First-principles data

A neutral iron-site vacancy in alpha-HFeO2 (32 atoms/cell) was studied in PBE, where its mean outward NN displacement Δr around the defect equals 0.155 Å and its maximum host-atom displacement Δr_max equals 0.398 Å. Neutral antisite tungsten on the molybdenum sublattice in hexagonal ordered W0.5Mo0.5N in P-6m2 (36 atoms/cell) was studied in r²SCAN, where its mean outward NN displacement Δr around the defect equals -0.031 Å and its maximum host-atom displacement Δr_max equals 0.034 Å. Within PBEsol, a neutral O vacancy (4-fold site) in hexagonal La2O3 in P-3m1 (30-atom cell) is found to have a mean outward NN displacement Δr around the defect of 0.071 Å and a maximum host-atom displacement Δr_max of 0.118 Å. A neutral Hf vacancy in HfGeO4 in I41/a (24-atom cell) was studied in PBE, where its mean outward NN displacement Δr around the defect equals 0.208 Å and its maximum host-atom displacement Δr_max equals 0.458 Å. Within PBEsol, a neutral silicon-site vacancy (site 1 of 3) in tetragonal GeSi5 in I-4m2 (30 atoms/cell) is found to have a mean outward NN displacement Δr around the defect of -0.283 Å and a maximum host-atom displacement Δr_max of 0.289 Å. Within PBE+D3(BJ), a neutral vacancy in Te-I (27 atoms/cell) is found to have a mean outward NN displacement Δr around the defect of -0.215 Å and a maximum host-atom displacement Δr_max of 0.225 Å. A neutral N vacancy (site 1 of 6) in Y3Sc2AlN6 in P3m1 (36-atom cell) was studied in r²SCAN, where its mean outward NN displacement Δr around the defect equals 0.135 Å and its maximum host-atom displacement Δr_max equals 0.210 Å. A neutral Pt vacancy in PtTe in R-3m (28-atom cell) was studied in PBE, where its mean outward NN displacement Δr around the defect equals -0.215 Å and its maximum host-atom displacement Δr_max equals 0.651 Å. Within PBE+D3(BJ), a neutral titanium-site vacancy in hexagonal titanium molybdenum sulfide TiMoS4 in P-6m2 (24 atoms/cell) (remark: doubtful: the cell, or its vacuum, may be too small for this result) is found to have a mean outward NN displacement Δr around the defect of 0.178 Å and a maximum host-atom displacement Δr_max of 1.663 Å. A neutral Fe vacancy in L12 Fe3Pt in Pm-3m (32-atom cell) was studied in PBEsol, where its mean outward NN displacement Δr around the defect equals -0.048 Å and its maximum host-atom displacement Δr_max equals 0.070 Å. A neutral V vacancy in TiVGe2Si2 in F222 (36-atom cell) was studied in r²SCAN, where its mean outward NN displacement Δr around the defect equals -0.036 Å and its maximum host-atom displacement Δr_max equals 0.134 Å. Within PBE, a neutral nitrogen-site vacancy in cubic ordered Al0.75In0.25N in P-43m (32 atoms/cell) is found to have a mean outward NN displacement Δr around the defect of 0.013 Å and a maximum host-atom displacement Δr_max of 0.418 Å.